DFT (r2SCAN) predicts that orthorhombic InGa6P7 in Imm2, No. 44 has a bulk modulus of 84 GPa.